Simulation summary

homogeneous gas reaction in which HfF₄ and GeH₄ swap ligands to yield HfHF₃ and GeH₃F; collision-limit rate theory on ωB97M-V//ωB97X-D3(BJ) (remark: not checked against measurements; no saddle was found, and the real rate may be far lower); log10 of an upper bound on the rate constant in cm³ molecule⁻¹ s⁻¹ (100 °C, high-pressure limit) -30.4; log10 of an upper bound on the rate constant in cm³ molecule⁻¹ s⁻¹ (200 °C, high-pressure limit) -25.6; log10 of an upper bound on the rate constant in cm³ molecule⁻¹ s⁻¹ (300 °C, high-pressure limit) -22.5; log10 of an upper bound on the rate constant in cm³ molecule⁻¹ s⁻¹ (400 °C, high-pressure limit) -20.4
reaction of Nb(NH₂)₃F₂ with NH₃ to form Nb(NH₂)₄F and HF in the gas phase; collision-limit rate theory on PW6B95-D3(BJ)//ωB97X-D3(BJ) (remark: the same calculation in ωB97M-V missed its lab check on rates; no saddle was found, and the real rate may be far lower); log10 of an upper bound on the rate constant in cm³ molecule⁻¹ s⁻¹ (100 °C, high-pressure limit) -23.6; log10 of an upper bound on the rate constant in cm³ molecule⁻¹ s⁻¹ (200 °C, high-pressure limit) -20.5; log10 of an upper bound on the rate constant in cm³ molecule⁻¹ s⁻¹ (300 °C, high-pressure limit) -18.5; log10 of an upper bound on the rate constant in cm³ molecule⁻¹ s⁻¹ (400 °C, high-pressure limit) -17.1
reaction of ReCl₅ with HCOOH to form Re(HCOO)Cl₄ and HCl in the gas phase; collision-limit rate theory on ωB97M-V//ωB97X-D3(BJ) (remark: this method missed its lab check on rates; no saddle was found, and the real rate may be far lower; strong spin-orbit coupling is left out); log10 of an upper bound on the rate constant in cm³ molecule⁻¹ s⁻¹ (100 °C, high-pressure limit) -10.0; log10 of an upper bound on the rate constant in cm³ molecule⁻¹ s⁻¹ (200 °C, high-pressure limit) -10.1; log10 of an upper bound on the rate constant in cm³ molecule⁻¹ s⁻¹ (300 °C, high-pressure limit) -10.2; log10 of an upper bound on the rate constant in cm³ molecule⁻¹ s⁻¹ (400 °C, high-pressure limit) -10.2
the gas-phase ligand exchange TaH2(CH3O)3 + BH3 → TaH3(CH3O)2 + BH2OCH3; collision-limit rate theory on r2SCAN-D4//ωB97X-D3(BJ) (remark: not checked against measurements; no saddle was found, and the real rate may be far lower; the pair may be trapped as a complex); log10 of an upper bound on the rate constant in cm³ molecule⁻¹ s⁻¹ (100 °C, high-pressure limit) -9.3; log10 of an upper bound on the rate constant in cm³ molecule⁻¹ s⁻¹ (200 °C, high-pressure limit) -9.2; log10 of an upper bound on the rate constant in cm³ molecule⁻¹ s⁻¹ (300 °C, high-pressure limit) -9.2; log10 of an upper bound on the rate constant in cm³ molecule⁻¹ s⁻¹ (400 °C, high-pressure limit) -9.1
gas-phase protolysis Ni(acac)2 + CH3CH(CH3)OH → Ni(CH3CH(CH3)O)(acac) + Hacac, Hacac: acetylacetone (enol), acac: acetylacetonate; collision-limit rate theory on r2SCAN-D4//ωB97X-D3(BJ) (remark: the same calculation in ωB97M-V missed its lab check on rates; no saddle was found, and the real rate may be far lower; a ground state's spin is unsure); log10 of an upper bound on the rate constant in cm³ molecule⁻¹ s⁻¹ (100 °C, high-pressure limit) -22.2; log10 of an upper bound on the rate constant in cm³ molecule⁻¹ s⁻¹ (200 °C, high-pressure limit) -19.4; log10 of an upper bound on the rate constant in cm³ molecule⁻¹ s⁻¹ (300 °C, high-pressure limit) -17.5; log10 of an upper bound on the rate constant in cm³ molecule⁻¹ s⁻¹ (400 °C, high-pressure limit) -16.3
homogeneous gas reaction in which TiHF₃ and BH₃ swap ligands to yield TiH₂F₂ and BH₂F; collision-limit rate theory on CCSD(T)//ωB97X-D3(BJ) (remark: not checked against measurements; no saddle was found, and the real rate may be far lower; the pair may be trapped as a complex); log10 of an upper bound on the rate constant in cm³ molecule⁻¹ s⁻¹ (100 °C, high-pressure limit) -18.2; log10 of an upper bound on the rate constant in cm³ molecule⁻¹ s⁻¹ (200 °C, high-pressure limit) -16.1; log10 of an upper bound on the rate constant in cm³ molecule⁻¹ s⁻¹ (300 °C, high-pressure limit) -14.7; log10 of an upper bound on the rate constant in cm³ molecule⁻¹ s⁻¹ (400 °C, high-pressure limit) -13.8
gas-phase oxidative addition Rh(hfac)(CO) + SiH₂Cl₂ → Rh(SiH₂Cl)(hfac)Cl(CO), hfac = 1,1,1,5,5,5-hexafluoropentane-2,4-dionate, hfac: hexafluoroacetylacetonate; collision theory for hard spheres 5 Å across (remark: not checked against measurements; no saddle was found, and the real rate may be far lower; may be far slower at low pressure); log10 of an upper bound on the rate constant in cm³ molecule⁻¹ s⁻¹ (100 °C, high-pressure limit) -9.6; log10 of an upper bound on the rate constant in cm³ molecule⁻¹ s⁻¹ (200 °C, high-pressure limit) -9.5; log10 of an upper bound on the rate constant in cm³ molecule⁻¹ s⁻¹ (300 °C, high-pressure limit) -9.5; log10 of an upper bound on the rate constant in cm³ molecule⁻¹ s⁻¹ (400 °C, high-pressure limit) -9.5
reaction of Ga(OH)F₂ with H₂O to form Ga(OH)₂F and HF in the gas phase; collision-limit rate theory on PBE0-D3(BJ)//ωB97X-D3(BJ) (remark: the same calculation in ωB97M-V missed its lab check on rates; no saddle was found, and the real rate may be far lower); log10 of an upper bound on the rate constant in cm³ molecule⁻¹ s⁻¹ (100 °C, high-pressure limit) -12.7; log10 of an upper bound on the rate constant in cm³ molecule⁻¹ s⁻¹ (200 °C, high-pressure limit) -12.0; log10 of an upper bound on the rate constant in cm³ molecule⁻¹ s⁻¹ (300 °C, high-pressure limit) -11.6; log10 of an upper bound on the rate constant in cm³ molecule⁻¹ s⁻¹ (400 °C, high-pressure limit) -11.3
homogeneous gas reaction in which Hf(CH₃O)(CH₃)₃ and Al(CH₃)₃ swap ligands to yield Hf(CH₃)₄ and Al(CH₃O)(CH₃)₂; collision-limit rate theory on PW6B95-D3(BJ)//ωB97X-D3(BJ) (remark: not checked against measurements; no saddle was found, and the real rate may be far lower); log10 of an upper bound on the rate constant in cm³ molecule⁻¹ s⁻¹ (100 °C, high-pressure limit) -17.4; log10 of an upper bound on the rate constant in cm³ molecule⁻¹ s⁻¹ (200 °C, high-pressure limit) -15.6; log10 of an upper bound on the rate constant in cm³ molecule⁻¹ s⁻¹ (300 °C, high-pressure limit) -14.5; log10 of an upper bound on the rate constant in cm³ molecule⁻¹ s⁻¹ (400 °C, high-pressure limit) -13.7
insertion reaction Ta(CH₃)₃Cl₂ + SiF₂ → Ta(SiClF₂)(CH₃)₃Cl in the gas phase; collision-limit rate theory on r2SCAN-D4//ωB97X-D3(BJ) (remark: the same calculation in ωB97M-V missed its lab check on rates; no saddle was found, and the real rate may be far lower; may be far slower at low pressure); log10 of an upper bound on the rate constant in cm³ molecule⁻¹ s⁻¹ (100 °C, high-pressure limit) -9.5; log10 of an upper bound on the rate constant in cm³ molecule⁻¹ s⁻¹ (200 °C, high-pressure limit) -9.5; log10 of an upper bound on the rate constant in cm³ molecule⁻¹ s⁻¹ (300 °C, high-pressure limit) -9.4; log10 of an upper bound on the rate constant in cm³ molecule⁻¹ s⁻¹ (400 °C, high-pressure limit) -9.4
homogeneous gas reaction in which NiCl₂ and In(CH₃)₃ swap ligands to yield Ni(CH₃)Cl and In(CH₃)₂Cl; collision-limit rate theory on ωB97M-V//ωB97X-D3(BJ) (remark: not checked against measurements; no saddle was found, and the real rate may be far lower; the pair may be trapped as a complex); log10 of an upper bound on the rate constant in cm³ molecule⁻¹ s⁻¹ (100 °C, high-pressure limit) -9.6; log10 of an upper bound on the rate constant in cm³ molecule⁻¹ s⁻¹ (200 °C, high-pressure limit) -9.6; log10 of an upper bound on the rate constant in cm³ molecule⁻¹ s⁻¹ (300 °C, high-pressure limit) -9.5; log10 of an upper bound on the rate constant in cm³ molecule⁻¹ s⁻¹ (400 °C, high-pressure limit) -9.5
oxidative addition RuH₂(PF₃)₃(g) + SiH₄(g) → RuH₃(SiH₃)(PF₃)₃(g); collision theory for hard spheres 5 Å across (remark: not checked against measurements; no saddle was found, and the real rate may be far lower; one step's saddle wasn't found in DFT; may be far slower at low pressure); log10 of an upper bound on the rate constant in cm³ molecule⁻¹ s⁻¹ (100 °C, high-pressure limit) -9.4; log10 of an upper bound on the rate constant in cm³ molecule⁻¹ s⁻¹ (200 °C, high-pressure limit) -9.3; log10 of an upper bound on the rate constant in cm³ molecule⁻¹ s⁻¹ (300 °C, high-pressure limit) -9.3; log10 of an upper bound on the rate constant in cm³ molecule⁻¹ s⁻¹ (400 °C, high-pressure limit) -9.3